First-principles data

formula; system; theory; remark; lower limit of log10 of the uptake rate on hydroxylated SiGe over that on SiO2 (150 °C); lower limit of log10 of the uptake rate on hydroxylated SiGe over that on SiO2 (250 °C); lower limit of log10 of the uptake rate on hydroxylated SiGe over that on SiO2 (350 °C); upper limit of log10 of the uptake rate on hydroxylated SiGe over that on SiO2 (150 °C); upper limit of log10 of the uptake rate on hydroxylated SiGe over that on SiO2 (250 °C); upper limit of log10 of the uptake rate on hydroxylated SiGe over that on SiO2 (350 °C)
Si0.5Ge0.5(100), with OH on each dimer's Si and H on its Ge, on alternate sides of the row versus amorphous SiO2 with 4.1 OH per nm²; initial uptake of RuO4 with no inhibitor, 10 Pa precursor partial pressure; transition-state theory on r2SCAN+rVV10 (no better than guessing on published processes); "this method missed its lab check on sticking probabilities; first steps on ideal surfaces, not a film's selectivity; one patch of a glass that a learned potential made; the limits are for a further step that takes 1 s or no time; the slab has a lower form; this approach missed its lab check on selectivity"; 11.3; 10.0; 9.0; 23.4; 22.0; 21.0